DFT results

## MoF4 on B/Mo(110) at an B precoverage of 23.2 atoms/nm², slab area 1.12 × 10⁻¹⁴ cm² per cell
rev-vdW-DF2 results
remark: an adsorbed state may be short-lived; a ligand has nearly left the adsorbed molecule
nearest-neighbour Mo_ads–B_surf distance: 2.37 Å
nearest-neighbour distance from adsorbate Mo to surface Mo: 3.23 Å
nearest-neighbour F_ads–B_surf distance: 1.40 Å
maximum Mo-F bond length within the adsorbate: 2.52 Å